Formula & Symmetry & Functional & Formation energy [eV/atom] \\
\hline
CaPd3B & P4mm, no. 99 & optPBE-vdW & -0.57 \\